W5Se2 (I4/mmm, tetragonal) by HSE12 => computed band-gap energy 0.00 eV
Ca4PdS6 (R-3c) by DFT-PBEsol => electron effective mass m* 0.34 m_0
Mg2Be3S4Se (Imm2, orthorhombic) by DFT-HSE06 => computed Eg (direct) 3.597 eV
Sr2CoWO6 (Fm-3m, cubic), +1.6% (001) biaxial strain by DFT-PBEsol => density 6.903 g/cc, nearest-neighbor distance averaged over all atoms 2.101 angstrom, d_min(Sr–first shell) 2.783 angstrom, distance from strontium to the furthest atom in its first coordination sphere 2.824 angstrom, strain component in the direction normal to (001) -1.400 %